Simulation summary

According to PBEsol, NaSn2As2 (R-3m) (+1.5% uniaxial strain along [1-100]) has a density of states within about 0.2 eV of the Fermi level of 0.320 states/eV per atom, an energy relative to the unstrained cell of 0.942 meV/atom and a uniaxial stress, positive in tension of 0.735 GPa.
At the PBEsol level, Hf2VSn (P4/mmm) shows a density of states within about 0.2 eV of the Fermi level of 0.882 states/eV per atom and a mean Fermi velocity of 2.901 10⁵ m/s.
At the PBEsol level, LuWF6 (Fm-3m) shows a density of states within about 0.2 eV of the Fermi level of 1.639 states/eV per atom, a shear modulus (Hill average) of 25.17 GPa, a Young's modulus (Hill average) of 69.59 GPa, an elastic constant C11 of 263.4 GPa, an elastic constant C12 of 15.90 GPa and an elastic constant C44 of 0.38 GPa.
According to r2SCAN, PbIrF6 (R-3) has a density of states within about 0.2 eV of the Fermi level of 0.843 states/eV per atom, a spin polarisation near the Fermi level of -99.69 % and a largest spin moment on one atom of 0.693 μB.
According to r2SCAN, Nb4PbC2 (R-3m) has a density of states within about 0.2 eV of the Fermi level of 0.640 states/eV per atom.
At the r2SCAN level, Ni5LiP (P4/mmm) (+4.5% uniaxial strain along [110], other dimensions held) shows a density of states within about 0.2 eV of the Fermi level of 0.837 states/eV per atom, a spin polarisation near the Fermi level of -56.64 %, a largest spin moment on one atom of 0.551 μB, an energy relative to the unstrained cell of 17.44 meV/atom and a uniaxial stress, positive in tension of 10.63 GPa.
At the PBEsol level, ordered Ge1.5Si0.5C (Cm) (at 7.5 GPa) shows a density of states within about 0.2 eV of the Fermi level of 0.130 states/eV per atom.
At the LDA level, V4RhPt (F-43m) (+2.4% biaxial strain in the (001) plane) shows a density of states within about 0.2 eV of the Fermi level of 0.960 states/eV per atom.
At the AM05 level, SrCa2Sn4 (Immm) shows a density of states within about 0.2 eV of the Fermi level of 0.461 states/eV per atom.
According to PBEsol, ordered Zr1.5Ti0.5CPb (P3m1) has a density of states within about 0.2 eV of the Fermi level of 0.476 states/eV per atom, a shear modulus (Hill average) of 77.31 GPa, a Young's modulus (Hill average) of 192.6 GPa, an elastic constant C11 of 231.1 GPa, an elastic constant C12 of 70.81 GPa and an elastic constant C13 of 78.24 GPa.
According to r2SCAN, Pt6ZnSb (P4/mmm) (-1.2% biaxial strain in the (001) plane) has a density of states within about 0.2 eV of the Fermi level of 0.502 states/eV per atom, an energy relative to the unstrained cell of 3.840 meV/atom and a mean in-plane stress, positive in tension of -3.394 GPa.
At the LDA level, MoNi4 (I4/m) (+1.5% uniaxial strain along [110]) shows a density of states within about 0.2 eV of the Fermi level of 1.007 states/eV per atom.
At the BEEF-vdW level, Ca2CoOsO6 (I4/m) shows a density of states within about 0.2 eV of the Fermi level of 0.720 states/eV per atom, a spin polarisation near the Fermi level of -6.76 % and a largest spin moment on one atom of 2.515 μB.
According to BEEF-vdW, PtCo (R-3m) (on the lattice of PtRu) has a density of states within about 0.2 eV of the Fermi level of 1.230 states/eV per atom, a mean Fermi velocity of 3.498 10⁵ m/s, a spin polarisation near the Fermi level of -68.90 % and a largest spin moment on one atom of 1.975 μB. Experimentally, unstrained PtCo (CuAuI type, P4/mmm) has an ordered moment of 1.6 μB (for Co, atomically ordered).
According to PBEsol, La3LuCo4Sn2 (Amm2) (at 3 GPa) has a density of states within about 0.2 eV of the Fermi level of 0.848 states/eV per atom, a spin polarisation near the Fermi level of -7.08 % and a largest spin moment on one atom of 0.448 μB.
At the r2SCAN level, RuCo3Ni2 (Amm2) shows a density of states within about 0.2 eV of the Fermi level of 0.917 states/eV per atom, a spin polarisation near the Fermi level of -48.22 % and a largest spin moment on one atom of 1.967 μB.